We ran HSE06 on NiSBr [Pmmn] and found that its calculated minimum direct energy gap is 0.38 eV. We ran HSE06 on K6AuH2F3 [C2/m] and found that its calculated minimum direct energy gap is 3.55 eV, its bandgap calculated with spin–orbit coupling (SOC) is 3.35 eV and its calculated min. direct gap (incl. SOC) is 3.42 eV. We ran HSE06 on PbMnTeO6 [P312] and found that its calculated minimum direct energy gap is 3.01 eV and its bandgap calculated with spin–orbit coupling (SOC) is 2.47 eV. When Ba3MnMo2O9 [C2] is calculated with HSE06, the calculated minimum direct energy gap is 0.90 eV. We ran HSE06 on CsCuCl3 [C2/m] and found that its calculated minimum direct energy gap is 2.46 eV. Experimentally, CsCuCl3 (hexagonal, P6122) has an optical gap of 2.2 eV (film, 298 K, direct, UV-Vis Tauc plot). We ran HSE06 on AgCrO3F [C2/m] and found that its calculated minimum direct energy gap is 2.85 eV and its bandgap calculated with spin–orbit coupling (SOC) is 2.75 eV. When C15H13ClO4 [P-1] is calculated with HSE06, the calculated minimum direct energy gap is 3.49 eV and the bandgap calculated with spin–orbit coupling (SOC) is 3.42 eV. We ran HSE06 on UBrCl4 [P-1] and found that its calculated minimum direct energy gap is 2.66 eV. When alpha-tetraphosphorus pentasulfide is calculated with HSE06, the calculated minimum direct energy gap is 3.23 eV and the bandgap calculated with spin–orbit coupling (SOC) is 3.16 eV. We ran HSE06 on C6H12Cl2GeSe2 [Cmc21] and found that its calculated minimum direct energy gap is 3.35 eV and its bandgap calculated with spin–orbit coupling (SOC) is 3.27 eV. When Fe2Ti3Sn(PO4)6 [P1] is calculated with HSE06, the calculated minimum direct energy gap is 1.41 eV and the bandgap calculated with spin–orbit coupling (SOC) is 1.41 eV. When Na6IrO6(O2) [P-1] is calculated with HSE06, the calculated minimum direct energy gap is 1.29 eV.